With BEEF-vdW, we obtain for the point defect Ni_Mn⁰ in actinium manganese nickel oxide Ac₂MnNiO₆ [C2/m] (40-atom cell) (remark: doubtful: the moment doesn't fit the electron count, so bands are partly filled on this k-mesh) a net spin magnetisation per cell of 16.74 Bohr magnetons and a maximum local spin moment of 2.906 Bohr magnetons.